gaseous In(OH)(Me-amd)2 (name: bis(N,N'-dimethylacetamidinato)(hydroxo)indium) was studied in ωB97X-D3(BJ), where its In-O distance equals 2.007 Å, its shortest In-N distance (center to ligand) equals 2.184 Å, its longest In-N distance (center to ligand) equals 2.254 Å, its smallest N-In-N angle equals 60 degrees, its largest N-In-N angle equals 146 degrees and its smallest N-In-O angle equals 106 degrees.